Computed values

intermetallic V2Ir3Ga (P4/mmm); r²SCAN; free-carrier plasma frequency: 4.11 eV; √⟨v_F²⟩: 3.95 ×10⁵ m/s; figure of merit ρ0λ: 13.8 ×10⁻¹⁶ Ω m²; minimum plasma energy ħω_p: 3.94 eV; maximum Drude plasma frequency: 4.19 eV; ρ × λ (best axis): 13.2 ×10⁻¹⁶ Ω m²
ZnSe3O9 (Cc); HSE; calculated band gap: 4.8 eV
intermetallic Sc4ZrCu (P4/mmm); r²SCAN; bare intraband plasma frequency ħω_p: 2.95 eV; minimum unscreened plasma energy over polarizations: 2.06 eV; energy of the lowest-lying plasmon: 13.61 eV; negative of the ratio of the real to the imaginary part of the permittivity at 633 nm: 0.42; total solar absorptance of an opaque surface: 40 %; luminous transmittance T_lum for a 10 nm thin film: 39 %
α-KDyW2O8; r²SCAN; electron DOS mass mde: 6.4 m₀; NC (300 K): 4e+20 per cm³; energy of the next conduction band above the lowest one: 0.14 eV; effective hole mass: 5.5 m₀; m*_DOS,h: 10 m₀; effective valence band density of states (300 K): 8.1e+20 per cm³
calcium manganese germanide CaMnGe (P4/nmm); r²SCAN; magnitude of CQ(Mn): 9.80 MHz; highest Mn NQR frequency: 2.94 MHz; zz component of the Ge electric-field-gradient tensor in its principal axis system: 1.53 ×10²¹ V/m²; asymmetry parameter η of the Ge EFG tensor: 0.00; magnitude of CQ(Ge): 7.26 MHz; highest Ge NQR frequency: 1.21 MHz
rubidium sodium indium iodide Rb2NaInI4 (P2/m); r²SCAN+rVV10; mean Bader basin volume V_Bader of Rb: 30.2 Å³; mean Bader basin volume V_Bader of Na: 11.2 Å³; mean Bader basin volume V_Bader of In: 32.5 Å³; mean Bader basin volume V_Bader of I: 59.1 Å³
yttrium platinum indium germanide Y4PtInGe4 (C2/m); r²SCAN; average Y Bader charge: 1.61 e; average Pt Bader charge: -1.54 e; average In Bader charge: -0.44 e; average Ge Bader charge: -1.12 e
intermetallic Mg7Ag2 (P-3m1); r²SCAN; interband part of Im ε(ω) at a photon energy of 3 eV: 4.1; interband part of Im ε(ω) at a photon energy of 5 eV: 0.82